Computed values

[r²SCAN] Zr3Pd4Si4 (Immm, orthorhombic): magnetic moment = 0.00 μB per atom
[r²SCAN] TlSc3N2 (P63/mmc): magnetic moment = 0.00 μB per atom
[r²SCAN] Ba3In3N5 (C2/c): magnetic moment = 0.00 μB per atom
[r²SCAN] β-cristobalite silica (Fd-3m, cubic): magnetic moment = 0.00 μB per atom